Relaxed structures from a DFT study of the reaction Al-O + NH3 → Al-NH2 + H-O of one molecule with one Al-O bond in amorphous Al2SiO5

They can include metastable forms, forms that only their symmetry keeps from distorting, and reference structures, such as a clean host or a free molecule. Many lattices were held, and may come from another functional. Learned potentials proposed many of the starting structures, and made any amorphous part.

A cell of the film with the gas or its products, at a minimum along the reaction's path (28 Al, 3 H, 1 N, 70 O and 14 Si atoms), relaxed in r2SCAN+rVV10:
116
Lattice="10.8917 -0.079 0.1171 -0.082 11.3773 -0.0126 0.1169 -0.006 10.499" pbc="T T T"
Al 9.243 3.304 0.25
O 0.695 0.019 0.414
O 6.179 6.305 0.397
O 1.822 6.361 0.412
O 1.663 8.905 0.524
Al 0.236 7.709 0.572
O 8.235 8.255 0.593
O 5.503 1.129 0.807
O 10.734 2.676 0.837
Al 3.866 2.108 0.993
O 7.216 10.697 1.202
O 3.964 7.445 1.325
Si 0.805 10.128 1.296
O 2.101 2.227 1.378
O 8.622 4.313 1.528
O 10.346 9.116 1.488
Si 6.731 0.752 1.821
Al 2.811 6.04 1.847
H 4.436 9.29 1.802
N 4.308 10.305 1.75
O 7.728 2.024 1.925
Si 0.822 2.996 1.985
Al 5.448 6.605 2.016
O 10.29 6.718 2.002
H 3.321 10.456 1.999
O 4.296 5.136 2.097
Al 8.94 7.955 2.22
O 1.236 4.568 2.286
H 4.855 10.694 2.526
Si 7.81 3.545 2.696
O 6.98 7.446 2.698
O 1.6 10.325 2.679
O 4.179 2.409 2.773
O 6.403 4.273 2.995
Al 0.437 5.953 3.057
O 6.241 0.386 3.322
O 0.188 2.294 3.268
O 2.061 6.769 3.276
Al 4.723 3.999 3.488
O 9.066 8.64 3.788
O 4.946 6.951 3.924
O 8.594 3.287 4.074
Si 6.333 7.775 4.178
Al 4.025 1.525 4.3
Al 9.654 1.958 4.302
Al 2.141 10.052 4.281
O 5.958 9.369 4.4
O 8.662 0.505 4.585
Al 7.051 10.937 4.628
O 3.564 11.194 4.574
O 3.422 4.877 4.682
O 10.644 5.778 4.716
Al 3.211 6.786 4.779
O 2.446 2.206 5.036
O 5.074 2.808 5.019
O 3.181 8.753 5.007
Si 8.723 8.403 5.331
O 0.757 10.305 5.288
O 7.386 7.42 5.363
Al 4.613 10.013 5.492
O 10.559 1.428 5.801
Al 2.76 3.798 5.887
O 8.221 9.865 5.858
O 5.975 -0.025 5.974
Si 0.061 6.647 5.955
Si 1.214 1.798 6.097
O 1.661 6.987 6.081
Al 9.378 -0.062 6.174
O 9.968 7.869 6.193
Al 5.488 3.483 6.57
O 4.037 6.789 6.552
O 1.191 3.329 6.743
O 6.037 5.106 6.742
Si 0.951 10.531 6.895
O 1.837 0.606 6.979
Al 2.92 8.206 7.055
O 4.465 9.312 7.092
O 3.843 3.513 7.245
O 10.494 5.6 7.278
Al 6.581 0.586 7.5
O 8.338 0.664 7.458
O 10.334 10.759 7.521
O 8.48 3.964 7.598
Si 5.178 6.193 7.556
O 1.767 9.4 7.6
O 6.4 2.381 7.671
Si 9.326 5.205 8.296
O 5.935 7.42 8.323
Al 5.523 9.286 8.504
Si 7.6 3.062 8.618
Al 0.707 3.421 8.551
O 1.869 5.021 8.574
Al 9.602 0.613 8.816
O 0.124 1.72 8.8
O 2.842 7.463 8.837
O 5.704 11.157 8.786
Al 3.401 3.946 8.946
O 4.585 5.369 8.894
O 8.425 6.349 8.889
O 2.158 2.805 9.317
Si 1.628 6.437 9.269
O 10.177 4.292 9.415
O 0.207 7.169 9.402
O 7.099 9.129 9.383
O 8.537 2.097 9.572
O 6.974 3.985 9.74
Al 7.274 7.309 9.732
O 4.391 9.402 9.851
O 9.171 10.716 9.904
Al 1.602 1.403 10.24
O 3.372 0.78 10.331
Al 5.581 4.79 10.306
Al 4.681 11.12 10.344
Al 3.3 8.217 10.437
O 4.356 3.526 10.459
Si 8.071 9.808 10.532

A cell of the film after the reaction (28 Al, 3 H, 1 N, 70 O and 14 Si atoms), relaxed in r2SCAN+rVV10:
116
Lattice="10.8917 -0.079 0.1171 -0.082 11.3773 -0.0126 0.1169 -0.006 10.499" pbc="T T T"
O 4.15 3.43 0.079
O 0.764 11.235 0.246
H 6.222 2.252 0.302
Al 9.312 3.221 0.276
O 1.881 6.164 0.424
O 6.189 6.27 0.429
Al 0.216 7.623 0.588
O 8.184 8.247 0.633
O 1.655 8.759 0.589
O 5.807 1.47 0.746
O 10.686 2.398 0.866
Al 3.795 1.895 1.08
O 7.155 10.674 1.193
Si 0.803 10.048 1.268
O 2.051 1.971 1.419
O 3.998 7.489 1.36
O 10.322 9.063 1.45
N 3.988 11.285 1.443
O 8.654 4.234 1.53
H 3.075 10.905 1.697
Al 2.925 6.089 1.828
Si 6.843 0.733 1.877
Si 0.768 2.729 2.033
O 4.413 5.141 2.048
Al 5.49 6.678 2.025
O 10.294 6.657 2.025
O 7.94 1.904 2.063
Al 8.956 7.926 2.241
H 4.612 10.927 2.165
O 1.036 4.296 2.378
O 7.006 7.418 2.746
O 1.536 10.246 2.678
O 4.143 2.432 2.808
Si 7.909 3.479 2.752
O 6.457 4.104 3.039
Al 0.427 5.786 3.046
O 6.227 0.364 3.313
O 0.168 1.91 3.261
O 2.077 6.593 3.269
Al 4.759 3.959 3.511
O 9.088 8.601 3.815
O 4.956 6.901 3.952
O 8.741 3.293 4.113
Si 6.337 7.73 4.224
Al 3.994 1.478 4.29
Al 9.646 1.847 4.324
Al 2.125 9.998 4.265
O 5.951 9.323 4.419
O 8.612 0.449 4.635
Al 7.013 10.886 4.635
O 3.545 11.137 4.567
O 3.466 4.818 4.72
O 10.64 5.747 4.718
Al 3.201 6.712 4.813
O 2.423 2.152 5.044
O 3.168 8.687 5.005
O 5.042 2.741 5.081
O 0.754 10.241 5.306
O 7.395 7.367 5.396
Si 8.734 8.353 5.356
Al 4.584 9.961 5.489
O 10.529 1.368 5.851
Al 2.782 3.724 5.918
O 8.21 9.801 5.891
Si 0.052 6.586 5.967
O 5.87 11.309 5.961
Si 1.195 1.738 6.106
O 1.652 6.934 6.088
O 9.967 7.814 6.23
Al 9.279 11.245 6.194
Al 5.439 3.41 6.641
O 4.017 6.724 6.614
O 1.185 3.278 6.734
O 5.98 5.032 6.852
Si 0.95 10.473 6.909
O 1.832 0.549 6.984
Al 2.911 8.147 7.084
O 4.463 9.257 7.097
O 3.801 3.407 7.335
O 10.445 5.528 7.281
Al 6.583 0.556 7.48
O 8.332 0.605 7.487
O 1.768 9.347 7.623
O 10.332 10.697 7.551
O 6.401 2.335 7.715
O 8.379 4.007 7.737
Si 5.119 6.12 7.663
O 1.891 5.05 8.422
Si 9.317 5.207 8.369
O 5.893 7.365 8.396
Al 0.67 3.474 8.495
Al 5.526 9.237 8.507
O 0.126 1.717 8.74
Si 7.535 3.049 8.715
Al 9.611 0.58 8.816
O 5.677 11.134 8.75
O 2.871 7.444 8.9
Al 3.358 3.863 9.048
O 4.541 5.301 9.016
O 8.441 6.356 8.976
Si 1.687 6.364 9.293
O 0.249 7.072 9.432
O 7.103 9.109 9.368
O 10.179 4.272 9.463
O 8.53 2.079 9.602
O 1.94 3.034 9.568
Al 7.246 7.288 9.773
O 4.375 9.41 9.85
O 3.336 1.012 9.876
O 6.793 3.781 9.923
O 9.152 10.726 9.953
Al 4.431 11.163 10.065
Al 1.522 1.418 10.176
Al 5.455 4.736 10.518
Al 3.326 8.23 10.477
Si 8.048 9.791 10.539

A cell of the film with the gas or its products, at a minimum along the reaction's path (28 Al, 3 H, 1 N, 70 O and 14 Si atoms), relaxed in r2SCAN+rVV10:
116
Lattice="11.0831 -0.0884 0.2983 -0.0924 10.9986 0.2826 0.3009 0.2823 11.0026" pbc="T T T"
O 8.408 1.624 0.305
Al 7.102 2.884 0.362
O 2.795 7.17 0.806
Si 1.657 8.32 0.807
Si 4.144 6.27 0.903
O 0.099 1.447 1.013
O 0.224 7.689 1.112
Al 6.737 7.692 1.296
O 4.637 10.813 1.296
Al 1.623 1.984 1.427
O 9.025 10.508 1.434
Al 9.545 1.187 1.624
O 9.516 4.76 1.74
O 3.895 4.938 1.762
Al 9.872 6.687 1.826
O 5.268 7.034 1.751
O 8.408 7.724 1.852
O 2.021 9.464 1.875
O 7.083 3.282 2.046
O 6.606 9.289 2.204
O 1.778 3.546 2.31
Al 8.371 9.352 2.536
Si 5.482 10.416 2.639
O 4.365 2.548 2.712
Si 3.382 3.8 2.707
O 6.468 0.652 2.839
Al 8.565 3.838 2.946
O 2.062 0.937 2.96
O 9.192 2.086 3.135
Al 6.036 2.3 3.054
Al 2.682 10.243 3.247
O 9.874 6.647 3.595
O 4.339 9.924 3.611
O 7.702 5.128 3.797
Al 1.003 4.247 3.869
O 1.29 5.942 4.041
O 8.844 9.803 4.111
O 3.087 4.201 4.256
Al 0.136 7.158 4.329
O 10.048 4.09 4.409
O 0.74 2.546 4.462
O 0.115 8.883 4.453
Si 1.445 0.94 4.575
O 6.641 2.881 4.623
Al 10.037 2.242 4.71
O 10.856 0.347 4.897
Al 9.1 5.632 4.898
O 5.284 6.2 5.002
O 2.119 10.343 4.977
Al 6.54 4.743 5.105
Si 10.071 9.836 5.118
Al 3.833 5.168 5.476
O 6.78 8.356 5.732
O 4.002 8.289 5.775
Al 7.108 1.685 5.858
O 6.975 10.991 5.892
O 10.215 6.559 6.022
Si 5.381 7.527 6.039
O 1.976 1.29 6.116
O 8.9 2.006 6.09
O 5.089 4.168 6.212
O 7.844 5.301 6.172
Al 2.603 9.154 6.239
Si 7.461 9.621 6.508
O 9.247 9.658 6.622
O 2.696 5.425 6.683
O 1.218 8.198 6.883
O 6.104 2.091 7.207
Si 1.239 1.257 7.541
O 5.442 6.999 7.563
Al 10.667 7.094 7.614
Si 5.489 3.513 7.657
Al 9.357 2.268 7.8
O 11.203 2.387 7.91
Al 8.12 5.258 7.903
O 2.864 9.828 7.878
O 9.493 4.091 7.992
O 0.509 5.834 8.049
O 0.449 10.766 8.034
Si 2.146 5.681 8.134
O 7.252 9.508 8.083
O 6.555 4.535 8.326
O 8.911 6.76 8.407
Al 1.285 9.111 8.493
Al 9.808 10.073 8.521
O 9.381 0.684 8.746
O 4.271 3.314 8.688
O 2.227 1.577 8.752
Al 11.108 4.047 8.786
H 7.23 1.628 8.853
N 7.849 2.425 8.909
H 7.306 3.297 8.911
O 1.948 4.175 8.913
O 2.856 6.886 8.882
O 10.646 8.401 8.892
Al 4.606 7.124 9.078
Si 2.921 2.883 9.447
Al 3.591 10.027 9.449
O 4.469 0.508 9.546
O 4.9 8.848 9.588
H 8.429 2.374 9.747
Al 6.622 9.313 9.659
Al 9.037 7.771 9.896
O 9.012 9.563 10.078
O 2.051 9.31 10.225
O 4.941 6.135 10.439
Al 8.758 0.199 10.475
O 10.703 4.052 10.459
O 7.28 7.922 10.542
O 6.832 10.908 10.522
Si 5.552 0.818 10.672
O 8.11 4.605 10.664
O 5.973 2.333 10.893
O 2.921 2.649 11.023
O 9.835 6.616 10.963
Si 9.606 4.994 11.103

A cell of the film after the reaction (28 Al, 3 H, 1 N, 70 O and 14 Si atoms), relaxed in r2SCAN+rVV10:
116
Lattice="11.0831 -0.0884 0.2983 -0.0924 10.9986 0.2826 0.3009 0.2823 11.0026" pbc="T T T"
O 3.05 7.493 0.821
Si 1.707 8.398 0.815
Si 4.177 6.314 0.887
O 0.181 1.236 1.097
O 0.368 7.578 1.117
O 4.594 10.599 1.247
Al 6.79 7.616 1.29
Al 1.659 1.935 1.466
O 8.756 10.617 1.45
O 9.562 4.781 1.711
O 3.535 5.088 1.677
Al 9.63 1.094 1.75
O 7.259 3.106 1.843
O 5.445 6.74 1.771
Al 9.938 6.708 1.812
O 8.474 7.766 1.804
O 1.878 9.58 1.892
O 1.703 3.506 2.326
O 6.536 9.156 2.282
Al 8.291 9.359 2.538
O 4.401 2.728 2.563
Si 3.311 3.874 2.644
Si 5.394 10.298 2.642
O 6.324 0.578 2.826
Al 6.051 2.284 2.831
Al 8.577 3.792 2.861
O 2.115 0.977 3.048
O 9.254 2.067 3.182
Al 2.6 10.239 3.298
O 9.862 6.661 3.576
O 4.239 9.809 3.6
O 7.697 5.07 3.716
Al 0.974 4.25 3.885
O 8.894 9.867 4.046
O 1.274 5.945 4.067
O 3.062 4.215 4.215
Al 0.117 7.161 4.326
O 10.06 4.106 4.408
O 0.129 8.889 4.419
O 0.732 2.571 4.539
O 6.62 2.834 4.479
Si 1.443 0.973 4.643
Al 10.026 2.282 4.795
Al 9.075 5.62 4.848
O 10.863 0.361 4.928
Al 6.519 4.688 5.022
O 5.268 6.185 4.988
O 2.097 10.364 5.039
Si 10.093 9.852 5.089
Al 3.817 5.149 5.452
O 6.778 8.34 5.736
Al 7.085 1.674 5.765
O 3.997 8.282 5.802
O 6.972 10.959 5.901
O 10.172 6.567 5.997
Si 5.375 7.506 6.03
O 8.841 2.05 6.13
O 5.065 4.105 6.138
O 7.803 5.299 6.102
O 1.928 1.31 6.197
Al 2.593 9.145 6.257
Si 7.482 9.595 6.505
O 9.254 9.633 6.564
O 2.711 5.402 6.694
O 1.203 8.192 6.881
O 6.148 2.095 7.157
Si 1.152 1.266 7.601
Si 5.473 3.491 7.604
O 5.441 6.99 7.555
Al 10.639 7.082 7.586
Al 8.059 5.29 7.849
Al 9.143 2.3 7.928
O 2.82 9.851 7.879
O 11.085 2.362 7.997
O 9.415 4.114 7.971
O 0.484 5.812 8.017
Si 2.127 5.662 8.13
O 7.386 9.457 8.105
O 0.375 10.771 8.078
O 6.492 4.57 8.251
O 8.881 6.764 8.391
Al 1.238 9.134 8.49
Al 9.732 10.057 8.48
O 9.212 0.649 8.644
O 4.262 3.259 8.657
Al 11.044 4.045 8.729
O 2.163 1.566 8.805
O 10.607 8.39 8.839
H 7.1 1.76 8.942
H 7.232 3.348 8.916
O 1.924 4.164 8.915
O 2.817 6.879 8.883
Al 4.569 7.135 9.045
N 7.739 2.505 9.208
Al 3.569 10.059 9.436
Si 2.907 2.871 9.45
O 4.888 8.873 9.503
O 4.475 0.527 9.553
Al 6.6 9.304 9.631
Al 9.053 7.801 9.873
O 9.128 9.59 10.142
O 2.027 9.352 10.22
Al 8.753 0.226 10.392
O 10.626 4.015 10.426
O 4.923 6.168 10.412
O 7.3 7.955 10.531
O 6.839 10.875 10.518
Si 5.548 0.742 10.719
O 8.096 4.729 10.659
H 9.843 2.649 10.759
O 9.905 6.66 10.93
O 2.907 2.655 11.033
Al 7.512 3.094 11.045
Si 9.591 5.066 11.086
O 9.18 2.032 11.208
O 6.007 2.189 11.165

A cell of the film after the reaction (28 Al, 3 H, 1 N, 70 O and 14 Si atoms), relaxed in r2SCAN+rVV10:
116
Lattice="10.8393 -0.0528 -0.0692 -0.0423 11.0346 0.3796 -0.0398 0.3741 11.6081" pbc="T T T"
Al 4.44 9.72 0.392
Si 4.499 4.146 0.567
O 5.794 5.095 0.639
O 4.181 0.329 0.716
O 7.038 7.405 0.733
O 7.426 0.569 0.845
O 0.306 8.765 0.848
O 3.018 8.79 0.763
Al 9.79 9.81 0.84
O 10.222 0.434 0.945
Si 0.451 4.056 1.414
Si 1.696 8.905 1.669
O 10.11 2.979 1.79
O 0.204 5.57 1.752
Al 6.947 8.593 1.94
O 5.461 9.467 1.865
O 7.017 2.927 2.038
O 1.765 3.33 1.971
O 8.613 9.239 2.039
Si 7.235 1.377 2.168
Si 10.15 1.421 2.177
O 4.396 3.863 2.225
O 1.494 10.253 2.528
Al 4.533 10.878 2.766
O 1.961 7.695 2.859
O 8.692 1.219 3.017
Al 3.087 2.964 2.991
Al 6.029 3.914 3.017
O 6.095 0.622 3.09
O 3.287 1.231 3.117
Al 0.55 6.548 3.145
Al 1.854 0.219 3.491
O 0.19 1.081 3.592
O 6.722 5.346 3.571
O 7.204 7.934 3.643
O 10.164 7.445 3.726
Al 8.928 8.563 3.682
O 3.664 9.761 3.876
O 4.75 7.032 3.995
Al 3.337 8.001 4.025
O 1.297 5.435 4.238
Si 6.29 6.692 4.292
O 5.522 2.85 4.352
Al 9.328 0.599 4.624
O 3.021 3.56 4.746
O 8.987 9.901 4.794
Al 6.044 0.991 4.872
O 7.759 1.182 5.539
Si 1.888 4.681 5.469
O 5.395 10.355 5.643
O 2.058 10.911 5.6
Si 4.481 3.173 5.673
O 2.965 8.28 5.768
Al 3.622 9.987 5.763
O 6.741 6.56 5.884
O 4.813 1.587 6.073
O 5.068 4.585 6.179
O 2.738 5.704 6.445
O 10.264 11.14 6.443
O 0.859 3.936 6.478
Al 9.104 9.672 6.631
O 9.292 7.889 6.735
O 7.413 9.448 6.923
Al 1.034 10.686 7.013
H 1.501 2.004 7.128
Al 6.528 5.014 7.142
Al 7.497 7.672 7.075
O 3.497 3.081 7.178
Al 2.179 7.488 7.207
Al 7.609 1.749 7.305
O 7.212 3.42 7.312
Al 5.755 9.912 7.351
Al 3.775 1.237 7.493
O 1.815 1.176 7.582
O 1.077 9.011 7.562
O 3.876 10.454 7.578
Al 3.678 4.785 7.687
O 6.361 0.379 7.847
O 0.672 6.555 7.759
O 5.756 8.156 7.921
Al 0.691 4.778 8.041
O 7.709 6.149 8.083
Al 10.474 7.953 8.095
O 8.889 1.136 8.292
O 5.133 5.583 8.372
O 9.612 9.662 8.443
O 3.309 7.441 8.559
Si 4.845 7.163 8.849
O 2.307 4.765 8.913
O 0.374 3.022 9.024
O 4.438 1.519 9.142
O 9.747 4.823 9.132
Si 5.82 0.639 9.378
Si 8.687 6.101 9.401
Si 9.528 10.932 9.422
Al 1.406 1.471 9.477
O 9.628 7.357 9.519
O 0.176 0.322 9.631
H 3.018 10.539 9.767
O 6.825 1.69 9.964
Si 10.222 3.572 10.096
O 5.408 7.249 10.356
N 2.646 11.161 10.489
O 2.221 2.547 10.642
Al 2.196 4.302 10.591
O 5.414 10.335 10.568
O 7.739 5.851 10.666
O 9.164 2.723 10.831
Al 3.741 1.7 10.924
O 8.789 10.707 10.924
Al 8.147 1.341 10.974
H 2.001 10.562 11.003
O 0.446 4.349 11.288
O 4.641 3.16 11.377
Si 6.494 6.621 11.401
O 3.139 5.266 11.642
